[r2SCAN] MoNCl3 in P-1, neutral Cl vacancy (site 4 of 6), 40-atom cell: M_tot per cell = 1 μ_B
[r²SCAN+rVV10] trigonal KNiAu3C6N6 in P312, neutral C vacancy, 34-atom cell: M_tot per cell = 6 μ_B, maximum local spin moment = 1.744 μ_B
[r²SCAN+rVV10] double perovskite LiLa2RuO6, neutral native O interstitial, 40-atom cell (remark: not the ground state): M_tot per cell = 12 μ_B, maximum local spin moment = 1.710 μ_B
[LDA] tetragonal MgIn2Se4 in P-42m, substitutional Sb on the Se site, 1 in 16: M_tot per cell = 1 μ_B, maximum local spin moment = 0.264 μ_B
[PBEsol] triclinic KSb2Se4 in P-1, neutral Se on the Sb site (5-fold site), 28-atom cell: M_tot per cell = 1 μ_B, maximum local spin moment = 0.253 μ_B
[r2SCAN] chalcopyrite ZnSnAs2, substitutional Na on the Zn site, 1 in 8 (remark: doubtful): M_tot per cell = 0.185 μ_B, maximum local spin moment = 0.021 μ_B
[r²SCAN+D3(BJ)] beta-Y2Si2O7, substitutional Li on the Si site, 1 in 6: M_tot per cell = 3 μ_B, maximum local spin moment = 0.752 μ_B
[PBEsol] orthorhombic TaMo2ReSe8 in Pmm2, neutral Mo vacancy (site 1 of 2), 24-atom cell (remark: doubtful): M_tot per cell = 0.000 μ_B
[PBEsol] BaWO4 in C2/c, As substituting for W, 1 in 4: M_tot per cell = 1 μ_B, maximum local spin moment = 0.184 μ_B
[r2SCAN] orthorhombic AgCNS in Pnnm, substitutional Sb on the S site, 1 in 16 (remark: doubtful: the cell isn't fully relaxed): M_tot per cell = 1 μ_B, maximum local spin moment = 0.122 μ_B
[LDA] anatase TiO2 in I41/amd, K substituting for Ti, 1 in 10: M_tot per cell = 2.969 μ_B, maximum local spin moment = 0.723 μ_B
[HSE06] hexagonal ScMn6GaGe5 in P-6m2, neutral Ge vacancy (site 1 of 4), 39-atom cell (remark: doubtful): M_tot per cell = 62.56 μ_B
[TASK] wolframite-type MgMoO4, substitutional Re on the Mg site, 1 in 4 (remark: doubtful: the moment doesn't fit the electron count, so bands are partly filled on this k-mesh): M_tot per cell = 2.17 μ_B, maximum local spin moment = 2.372 μ_B
[N12] triclinic K2AsHF6 in P1, neutral K vacancy (6-fold site), 30-atom cell: M_tot per cell = 1 μ_B, maximum local spin moment = 0.281 μ_B
[PBEsol] triclinic CuPbAsO4 in P-1, neutral native O interstitial, 28-atom cell: M_tot per cell = 2 μ_B, maximum local spin moment = 0.528 μ_B
[r2SCAN] orthorhombic V2O5 in Pmmn, substitutional Al on the vanadium site, 1 in 8: M_tot per cell = 2 μ_B, maximum local spin moment = 1.422 μ_B